Computed values

hexagonal Ru in #194, point defect Sb<sub>Ru</sub>
functional: PBEsol on r2SCAN geometries
remark: not checked against measurements
E<sub>sol</sub>(Sb) vs. bulk Sb: 0.72 eV

cubic RuSi in #221, point defect Rh<sub>Ru</sub>
functional: RPBE on r2SCAN geometries
remark: not checked against measurements
Rh impurity formation energy, referenced to bulk Rh and bulk Ru: 0.20 eV

an extra Mo atom in amorphous Hf2Si2O5N2, charge +3, Fermi level at mid-gap, mean over cells' lowest sites
functional: DD-PBE0 on r2SCAN geometries
remark: not checked against measurements; a learned potential made the glass
solution energy referenced to the isolated Mo atom: -3.60 eV

tetragonal Ta<sub>4</sub>N<sub>3</sub> in #139, point defect Si<sub>Ta</sub>, vacancy-ordered rock-salt structure, lowest-energy inequivalent site
functional: r²SCAN
remark: not checked against measurements; the ideal crystal is unstable in this method
Si impurity formation energy, referenced to bulk Si and bulk Ta: 2.32 eV

hexagonal Ta<sub>5</sub>N<sub>6</sub> in #193, H bound to the N vacancy, H coordinated by 4 Ta, vacancy formation energy included, H referenced to H<sub>2</sub> gas and removed N to elemental N
functional: RPBE on rescaled r2SCAN geometries
remark: not checked against measurements; the real crystal is probably full of vacancies, unlike this ideal one
heat of solution without zero-point correction: 1.67 eV
dissolution energy with r2SCAN zero-point correction: 1.73 eV

tetragonal W<sub>2</sub>N in #141, point defect Y<sub>W</sub>
functional: RPBE on r2SCAN geometries
remark: not checked against measurements; the host's order may not be its lowest
Y impurity formation energy, referenced to bulk Y and bulk W: -1.29 eV

an extra Bi atom in amorphous La2O3, charge -1, Fermi level at mid-gap, mean over cells' lowest sites
functional: PBEsol on r2SCAN geometries
remark: not checked against measurements; a learned potential made the glass; the glass settled further in some cells; this method may prefer other sites
solution energy with bulk bismuth as the reference state: 0.46 eV
solution energy referenced to the isolated Bi atom: -2.44 eV

La<sub>2</sub>Si<sub>2</sub>O<sub>7</sub> (amorphous), one Ar atom, most stable site in a single supercell, center 2.63 Å from the nearest unperturbed host atom, shortest guest–host distance d(Ar–O) = 2.80 Å
functional: r2SCAN+rVV10
remark: not checked against measurements; a learned potential made the glass
solution energy (relative to the free gas, negative if bound): 0.13 eV
E<sub>sol</sub>(with ZPE) − E<sub>sol</sub>(without ZPE): 0.02 eV

MgSiO<sub>3</sub> (amorphous), one triplet O2 molecule, most stable site in a single supercell, center 2.25 Å from the nearest unperturbed host atom, shortest guest–host distance d(O–Mg) = 2.48 Å
functional: r2SCAN+rVV10
remark: not checked against measurements; a learned potential made the glass; the search can miss sites where the gas takes an electron or reacts
solution energy (relative to the free gas, negative if bound): 0.29 eV
E<sub>sol</sub>(with ZPE) − E<sub>sol</sub>(without ZPE): 0.04 eV

hexagonal Hf in #194, point defect Mn<sub>i</sub>
functional: optB86b-vdW on r2SCAN geometries
remark: not checked against measurements
E<sub>sol</sub>(Mn) vs. bulk Mn: 1.78 eV

an extra Zr atom in amorphous WSi2, relaxed from the largest voids, mean over sites
functional: r²SCAN
remark: not checked against measurements; a learned potential made the glass; the glass settled further at some sites
solution energy with bulk zirconium as the reference state: -1.23 eV

MoSi2 in I4/mmm, Mn on Si's site, rich limits set by the pure elements or spontaneous vacancies, ignoring other compounds
functional: PBEsol on r2SCAN geometries
remark: not checked against measurements; may not be converged with the cell's size
solution energy of Mn under Mo-rich conditions, relative to bulk Mn: 1.18 eV
solution energy of Mn under Si-rich conditions, relative to bulk Mn: 2.08 eV

Pd2Si in P-62m, interstitial Os
functional: RPBE on r2SCAN geometries
remark: not checked against measurements; it pushes an atom of Pd off its site
E<sub>sol</sub>(Os) vs. bulk Os: 1.60 eV

cubic NiAl in #221, point defect Sb<sub>Ni</sub>, Δμ<sub>i</sub> ≤ 0 and vacancy E<sub>f</sub> ≥ 0 as the only bounds on the rich limits, no limits from other compounds
functional: PBEsol on r2SCAN geometries
remark: not checked against measurements; may not be converged with the cell's size
solution energy of Sb under Ni-rich conditions, relative to bulk Sb: 3.95 eV
solution energy of Sb under Al-rich conditions, relative to bulk Sb: 2.84 eV

Ti5Si3 in P63/mcm, Be on Ti's site, the lowest of the inequivalent sites
functional: RPBE on r2SCAN geometries
remark: not checked against measurements
Be impurity formation energy, referenced to bulk Be and bulk Ti: 1.71 eV

extra Fe atom in organosilicate glass (SiCOH), CH<sub>2</sub> bridge fraction 25%, q = +1, midgap Fermi level, mean over the most stable site in each supercell
functional: r²SCAN
remark: not checked against measurements; the glass is a bond-switching model
solution energy with bulk iron as the reference state: 3.33 eV
solution energy referenced to the isolated Fe atom: -1.29 eV

cubic CoSi<sub>2</sub> in #225, point defect Rh<sub>Si</sub>
functional: PBEsol on r2SCAN geometries
remark: not checked against measurements
Rh impurity formation energy, referenced to bulk Rh and bulk Si: 0.96 eV

hexagonal V<sub>2</sub>AlC in #194, point defect Ga<sub>i</sub>
functional: RPBE on r2SCAN geometries
remark: not checked against measurements
E<sub>sol</sub>(Ga) vs. bulk Ga: 3.07 eV

CuAl2 in I4/mcm, Ca on Cu's site
functional: optB86b-vdW on r2SCAN geometries
remark: not checked against measurements
Ca impurity formation energy, referenced to bulk Ca and bulk Cu: 2.62 eV

an extra Sn atom in amorphous HfO2, charge +2, Fermi level at mid-gap, mean over cells' lowest sites
functional: PBEsol on r2SCAN geometries
remark: not checked against measurements; a learned potential made the glass; the glass settled further in some cells
solution energy with bulk tin as the reference state: 0.50 eV
solution energy referenced to the isolated Sn atom: -3.06 eV

cubic Pd in #225, point defect F<sub>i</sub>, lowest-energy site, F coordinated by 4 Pd, F from HF with H<sub>2</sub> released
functional: PBEsol on rescaled r2SCAN geometries
remark: not checked against measurements; run without spin, though r2SCAN would give the crystal moments
heat of solution without zero-point correction: 4.50 eV
dissolution energy with r2SCAN zero-point correction: 4.45 eV

tetragonal Nb<sub>4</sub>N<sub>3</sub> in #139, point defect Pt<sub>i</sub>
functional: PBEsol on r2SCAN geometries
remark: not checked against measurements
E<sub>sol</sub>(Pt) vs. bulk Pt: 3.94 eV

hexagonal NbSi<sub>2</sub> in #180, point defect Cr<sub>Si</sub>, Δμ<sub>i</sub> ≤ 0 and vacancy E<sub>f</sub> ≥ 0 as the only bounds on the rich limits, no limits from other compounds
functional: RPBE on r2SCAN geometries
remark: not checked against measurements
solution energy of Cr under Nb-rich conditions, relative to bulk Cr: 1.07 eV
solution energy of Cr under Si-rich conditions, relative to bulk Cr: 1.86 eV

tetragonal NbAl<sub>3</sub> in #139, point defect Cu<sub>Al</sub>, lowest-energy inequivalent site
functional: RPBE on r2SCAN geometries
remark: not checked against measurements
Cu impurity formation energy, referenced to bulk Cu and bulk Al: 0.52 eV

cubic PtAl<sub>2</sub> in #225, point defect B<sub>i</sub>, most stable site, B takes a site of Pt and pushes that atom out, B next to 8 Al, host Pt displaced off the lattice sites, B taken from α-rhombohedral B
functional: PBEsol on rescaled r2SCAN geometries
remark: not checked against measurements; the lowest interstitial has a host atom off its site, which may take a high barrier to reach; in the undisturbed crystal it would dissolve less, bind to vacancies much more strongly and perhaps move faster
heat of solution without zero-point correction: 1.28 eV

amorphous Ta2O5, one Kr atom, at one cell's lowest site, centred 2.49 Å from the nearest atom of the undisturbed glass, closest contact Kr to O 2.79 Å
functional: r2SCAN+rVV10
remark: not checked against measurements; a learned potential made the glass
solution energy (relative to the free gas, negative if bound): 0.52 eV
E<sub>sol</sub>(with ZPE) − E<sub>sol</sub>(without ZPE): 0.02 eV

tetragonal N2 Ta1 Ti1 in I4<sub>1</sub>/amd, no. 141, gold atom occupying a nitrogen lattice site, ordered phase of the alloy
functional: r²SCAN
remark: not checked against measurements
defect formation energy of dissolved Au, chemical potentials set by bulk Au and N<sub>2</sub>: 7.52 eV

CaMgSi<sub>2</sub>O<sub>6</sub> (amorphous), one triplet O2 molecule, most stable site in a single supercell, center 2.75 Å from the nearest unperturbed host atom, shortest guest–host distance d(O–Mg) = 2.72 Å
functional: r2SCAN on r2SCAN+rVV10 geometries
remark: not checked against measurements; a learned potential made the glass; the search can miss sites where the gas takes an electron or reacts
solution energy (relative to the free gas, negative if bound): -0.08 eV

amorphous GeS2, one HF molecule, at one cell's lowest site, centred 2.52 Å from the nearest atom of the undisturbed glass, closest contact H to S 1.92 Å
functional: r2SCAN+rVV10
remark: not checked against measurements; a learned potential made the glass
solution energy (relative to the free gas, negative if bound): -0.68 eV
E<sub>sol</sub>(with ZPE) − E<sub>sol</sub>(without ZPE): 0.04 eV

Ge_i in amorphous Si<sub>4</sub>O<sub>5</sub>N<sub>2</sub>, q = +2, midgap Fermi level, mean over the most stable site in each supercell
functional: HSE06 on r2SCAN geometries
remark: not checked against measurements; a learned potential made the glass
solution energy referenced to the isolated Ge atom: -1.16 eV

cubic TiC in #225, F bound to the C vacancy, F coordinated by 6 Ti, vacancy formation energy included, F referenced to F<sub>2</sub> gas and removed C to elemental C
functional: RPBE on rescaled r2SCAN geometries
remark: not checked against measurements
heat of solution without zero-point correction: -3.17 eV
dissolution energy with r2SCAN zero-point correction: -3.14 eV

hexagonal HfB<sub>2</sub> in #191, point defect Bi<sub>Hf</sub>
functional: optB86b-vdW on r2SCAN geometries
remark: not checked against measurements; may not be converged with the cell's size
Bi impurity formation energy, referenced to bulk Bi and bulk Hf: 8.66 eV